First-principles data

harmonic transition-state theory on rev-vdW-DF2 run on reaction Ir(C2H4)2(acac)* → Ir(CH3C(O)CC(CH3)O)(C2H4)2* + H* on Ir(211) precovered with 4.4 Al per nm², 1.82 nm² cell, acac: acetylacetonate (remark: this method missed its lab check on clean surfaces' barriers; an adsorbed state may be short-lived; the barrier may be far too high, as the path may not begin at the reactant's lowest pose; may be too fast, as any rise to the separated fragments isn't counted) finished: log10 of the rate constant of the forward reaction in s⁻¹ at 200 °C = 9.5, log10 of the rate constant of the forward reaction in s⁻¹ at 300 °C = 10.3, log10 of the rate constant of the forward reaction in s⁻¹ at 400 °C = 10.9
harmonic transition-state theory on RPBE//rev-vdW-DF2 run on elementary step Rh(cod)(ads) + O(ads) → Rh(ads) + cyclo[CH(O)CH2CH2CHCHCH2CH2CH](ads) on Rh(100), cod: 1,5-cyclooctadiene (remark: the saddle is only one stage's, and another may be higher; DFT didn't follow the whole path) finished: log10 of the forward rate constant in site⁻¹ s⁻¹ at 200 °C and unit coverages = -14.9, log10 of the forward rate constant in site⁻¹ s⁻¹ at 300 °C and unit coverages = -10.3, log10 of the forward rate constant in site⁻¹ s⁻¹ at 400 °C and unit coverages = -7.1, log10 of the site-normalized backward rate constant in s⁻¹ at unit coverages, 300 °C = 3.8
harmonic transition-state theory on RPBE//rev-vdW-DF2 run on the reaction Ru(cymene)(chd)* → Ru(chd)* + cymene* on Ru(10-15) precovered with 11.8 H per nm², 1.69 nm² cell, chd: 1,3-cyclohexadiene, cymene: p-cymene (remark: an adsorbate's ring lies on the surface, and has nearly left its metal; an adsorbed state may be short-lived; it may split as it lands; the barrier may be far too high, as the path may not begin at the reactant's lowest pose; the barrier may be far too high, as the top wasn't joined to the reactant; no saddle, as the path falls straight to the products; may be too fast, as any rise to the separated fragments isn't counted; the reactant is unbound in this method, so this means little) finished: log10 of the rate constant of the forward reaction in s⁻¹ at 200 °C = 11.0, log10 of the rate constant of the forward reaction in s⁻¹ at 300 °C = 11.4, log10 of the rate constant of the forward reaction in s⁻¹ at 400 °C = 11.6